Calculated properties

At the ωB97M-V/SMD//B3LYP-D4 level, the formation of Ge(OOH)(GeH3)3 and GeH3(OH) from H2O2 and Ge(GeH3)3(OGeH3) in aqueous solution (purely implicit solvation in pure water, undissociated molecules at 1 M) (remark: checked against only a few measurements) shows a ΔG of reaction (25 °C) of -3.1 kJ/mol and a reaction electronic energy of 2.4 kJ/mol. According to (RPA+rSE)@PBEsol//r²SCAN+rVV10, the reaction H2O(g) → O(surface) + H2(g) on diamond(111), with one H on each top C atom, after adsorbing 9.1 O per nm² (0.88 nm² supercell) (remark: r2SCAN+rVV10 missed its lab check on metals) has a ΔE_r averaged over coverage from 0 to this value of 0.54 eV. At the LAK on r²SCAN geometries level, an O atom (bonded to 3 In; 3.98 Å from the defect) at interstitial H (charge -1; as H on metal; nearest metals Zn at 1.6 Å, Zn at 1.7 Å, In at 2.9 Å, In at 2.9 Å and Zn at 3.0 Å) in amorphous In-Ga-Zn-O (In:Ga:Zn = 1:1:4) (remark: such values missed their lab check; a learned potential made the glass; usually not the lowest form at this charge) shows a ¹⁷O quadrupole coupling constant (C_Q) of 3.64 MHz. According to RPBE//rev-vdW-DF2, N2 on the hfac-covered Rh(111) surface (1.3 hfac nm⁻²) (1.57 nm² cell, hfac: hexafluoroacetylacetonate) (remark: the same calculation in rev-vdW-DF2 missed its lab check on clean surfaces) has an adsorption energy, with more negative values meaning stronger binding of -0.14 eV. At the PBE0-D3(BJ)/SMD//B3LYP-D4 level, HF2⁻-mediated Si–O bond scission in aqueous SiF3-OZr(OH)3 (a molecular model of zirconium silicate) (3 additional explicit H₂O, etchant at 1 mol L⁻¹, associative reaction path) (remark: this method missed its lab check; the change with temperature is unreliable; the metal has fewer neighbors than in many solids, so may react far more easily than its film; the metal may hold too few waters; forms with a further bridge, which can be much lower, were left out) shows a log10 of the per-bond transition state theory rate in s⁻¹ at 80 °C in 1 M etchant of 5.3. At the optB86b-vdW on r²SCAN geometries level, a Pd_C center in hafnium monocarbide (Fm-3m, #225) (remark: not checked against measurements) shows a solution energy of Pd relative to bulk Pd and diamond of 4.02 eV. At the DD-PBE0 on r²SCAN geometries level, interstitial Ga in Si-rich a-SiN:H (13 at.% H) (ε_F = E_g/2, referenced to the VBM) (remark: not checked against measurements; the glass is a bond-switching model) shows a most stable charge state of 1 e. According to HSE06 on r²SCAN geometries, the O atom (of those within 4 Å) whose 1s level changes most at an O vacancy (charge +2) in amorphous In-Ga mixed oxide with a molar In-to-Ga ratio of 1:2 (remark: such values missed their lab check; a learned potential made the glass; some sites include a lasting rearrangement of the glass) has a ¹⁷O NMR quadrupolar coupling magnitude abs(C_Q), averaged over the 6 sites with 2 O–In and 2 O–Ga bonds each of 1.80 MHz and a ¹⁷O NMR quadrupolar coupling magnitude abs(C_Q), averaged over the 16 sites with 1 O–In and 2 O–Ga bonds each of 5.51 MHz. According to HSE06 ΔSCF on r²SCAN geometries, Si on Al's site next to a vacancy of O in rhombohedral LaAlO3 (R-3c) (charge +1, atom: Si with 5 O at 1.81 to 1.83 Å, part of the defect) (remark: such values missed their lab check; the frozen core may make Si's shifts 10 to 20% too large) has a Si 2p core-level shift with respect to Si_Al in the +1 charge state of -1.04 eV. According to CCSD(T)//ωB97X-D3(BJ), the gas-phase ion-pair formation e⁻ + HfI(NMe2) → HfI⁻ + NMe2⁺ (rearranged) + e⁻ (remark: not checked against measurements) has a 0 K thermochemical limit for the reaction of 9.17 eV. According to ωB97X-D3(BJ), the reactant complex of the gas-phase reaction MoCp2 + SiH3NHSiH3 → MoH(N(SiH3)2)Cp2 (triplet; second reactant: a molecular model of an imide bridge; surface modeled: silicon nitride) has a d(H–N) for the bond broken by the reaction of 1.02 angstrom, a Mayer bond order of the reaction's scissile H–N bond of 0.86, a r(Mo–H) for the bond made in the reaction of 2.73 angstrom, a Mayer bond order of the Mo–H bond formed in the reaction of 0.06, a r(Mo–N) for the bond made in the reaction of 3.74 angstrom and a Mayer bond order of the Mo–N bond formed in the reaction of 0.00. At the rev-vdW-DF2 level, the reaction Ni(tmeda)(CH3)Cl* + H* → Ni(tmeda)Cl* + CH4* on Al-terminated NiAl(100) (tmeda: tetramethylethylenediamine) (remark: this method puts whole depositions too far uphill; a bond is so stretched that an adsorbate may be little more than its pieces) shows a surface reaction energy ΔE, each adsorbate in its own cell of -0.69 eV. At the r²SCAN on HSE06 geometries level, a Ga_P center in ZB indium(III) phosphide (charge -1, spin 1/2, about C1 symmetry, nucleus: In with 1 Ga at 2.52 Å and 3 P at 2.58 to 2.59 Å, 2.52 Å from the atom with the most spin) (remark: the isotropic part lacks core polarization; in a test radical the isotropic part was over 25% off the all-electron value) shows a ¹¹⁵In isotropic hyperfine constant of -100 MHz and an axial hyperfine parameter b for indium-115 (with A∥ = a + 2b) of -1.62 MHz. According to r²SCAN molecular dynamics, the recoil ejection of F from the surface of monoclinic HfO2(-111), bare before 1.5 nm⁻² of HF was added (1.31 nm² slab at 0 K, F launched at 8.014 eV along the outward normal from 0.07 Å below the top atom, 1 bond to substrate Hf, single run) has a spin moment inside the atomic spheres of the fluorine at 6.14 fs of 0.00 μ_B, a spin moment inside the atomic spheres of the fluorine at 12.94 fs of 0.00 μ_B, a spin moment inside the atomic spheres of the fluorine at 19.26 fs of 0.00 μ_B, a spin moment inside the atomic spheres of the fluorine at 27.61 fs of 0.00 μ_B, a spin moment inside the atomic spheres of the fluorine at 36.56 fs of 0.00 μ_B and a spin moment inside the atomic spheres of the fluorine at 45.56 fs of 0.00 μ_B. According to r²SCAN+rVV10, the etch step H2O2(g) → H2O (near the surface, with no covalent bond to it) + O (on the site's own Si and its neighbour Si), with the surface's Si-Si (the named bond) parted (the first reaction of H2O2 near the Si-Si chain bond of (*Si)(*SiH)Si(OH)2; once the site has reacted with 1 H2O) on Si(110), with one H on each top Si atom (1.25 nm² cell) has a Δμ_⊥ per cell (initial surface → TS, outward positive) of -0.21 e Å, a TS Hirshfeld charge (reacting Si atom) of 0.29 e and a change in the slab's outward dipole per simulation cell from the unreacted surface to the products before desorption of -0.26 e Å. According to HSE06, a V_O-Ge_Y pair in cubic yttrium(III) oxide (charge 0, spin 1/2, on the Y site with 6 O at a mean 2.28 Å, about C1 symmetry, nucleus: Y with 5 O at 2.17 to 2.31 Å, 3.71 Å from the atom with the most spin) (remark: this charge is never the stable one) has a local spin population from Voronoi analysis of 0.089 electrons, a s-orbital spin population in the atom's PAW sphere of 0.004 electrons, a spin-up minus spin-down p occupation in the atom's PAW sphere of 0.019 electrons, an atomic d spin population ρ_d (PAW sphere) of 0.018 electrons and a f-projected spin magnetization within the atom's PAW sphere of 0.001 electrons.